Calculated properties

formula; space group; theory; shear modulus [GPa]; Young's modulus [GPa]; Poisson ratio; density [g/cm³]; hydrostatic bulk modulus [GPa]; universal anisotropy index
Cs4ZnO3; P2_1/c; r²SCAN+rVV10; 10.1; 27.1; 0.34; 5.24; 27.5; 0.32
C22H24O16Pr2; P-1; r²SCAN+rVV10; 8.0; 21.3; 0.33; 2.12; 17.5; 10